Within r2SCAN, Ru4VTi3 in Pmmm, orthorhombic is found to have a field gradient Vzz (V) of 2.09 ×10²¹ V/m², a field gradient's asymmetry (V) of 0.11, a quadrupole coupling size (V) of 2.63 MHz and a highest NQR line (V) of 0.563 MHz.
MoNiSr2O6 in Fm-3m, cubic was studied in r2SCAN+U, where its field gradient Vzz (Sr) equals 0.00 ×10²¹ V/m², its field gradient Vzz (Ni) equals 0.01 ×10²¹ V/m², its field gradient's asymmetry (Ni) equals 0.00, its quadrupole coupling size (Ni) equals 0.039 MHz, its highest NQR line (Ni) equals 0.020 MHz and its field gradient Vzz (Mo) equals -0.099 ×10²¹ V/m².
Within r2SCAN+U, Sr3Fe2GeO9 in P-3m1 is found to have a field gradient Vzz (Fe) of 0.07 ×10²¹ V/m², a field gradient's asymmetry (Fe) of 0.00, a field gradient Vzz (Ge) of 0.11 ×10²¹ V/m², a field gradient's asymmetry (Ge) of 0.00, a quadrupole coupling size (Ge) of 0.508 MHz and a highest NQR line (Ge) of 0.085 MHz.
Within r2SCAN, Ca2Ni2Al in C2/c is found to have a field gradient Vzz (Ca) of 3.01 ×10²¹ V/m², a field gradient's asymmetry (Ca) of 0.84, a quadrupole coupling size (Ca) of 2.97 MHz, a highest NQR line (Ca) of 0.588 MHz, a field gradient Vzz (Ni) of -3.18 ×10²¹ V/m² and a field gradient's asymmetry (Ni) of 0.27.